Calculations on β-germanium(IV) nitride (relaxed from P63/m) with HSE06@PBE yield a theoretical smallest direct gap of 3.601 eV. Calculations on Ga2TeSe (R3m) (-2.25% biaxial strain in the (0001) plane) with DFT-LDA yield a lowest optical phonon at the zone centre (negative if imaginary) of 50.52 cm⁻¹.